- InS (Pnnm), -4.5% biaxial strain in the (010) plane, other dimensions held: LDA (remark: doubtful: it relaxed to a cell whose proportions differ from the given one's by over 8%) theoretical bandgap energy 0.07 eV; vs experiment: unstrained InS (orthorhombic, Pnnm): band gap 2.07 eV (4.2 K)
- Mg₂SSe (I-42d, #122): GLLB-SC theoretical direct band gap 5.547 eV
- Pb4SeTe3 (P4/mmm), +3% biaxial strain in the (110) plane, other dimensions held: HSE06 theoretical direct band gap 0.856 eV, energy relative to the unstrained structure 20.41 meV per atom, half-trace of the in-plane stress tensor (compression negative) 2.984 GPa
- Au₉NiPt₂ (C2/m, #12): HSE06 mean density of states in a window of roughly ±0.4 eV centred on E_F 0.352 states/eV per atom
- Co₂IrNb (P4/mmm, #123), biaxially strained by +0.8% in the (110) plane: HSE06 theoretical bandgap energy 0.00 eV
- MnOZr₃ (Pm-3m, #221): r2SCAN+SOC net magnetization 0.56 Bohr magnetons per atom
- PSbZn (P3m1, #156): rVV10 mean density of states in a window of roughly ±0.2 eV centred on E_F 0.374 states/eV per atom, Fermi-surface average of v_F 8.108 10⁵ m/s, G_VRH 11.62 GPa, E_VRH 32.30 GPa, single-crystal elastic constant C11 86.82 GPa, single-crystal elastic constant C12 24.81 GPa
- AlBIn₂P₄ (Amm2, #38): PET-OMAD-S (machine-learned potential) enthalpy of formation -0.13 eV per atom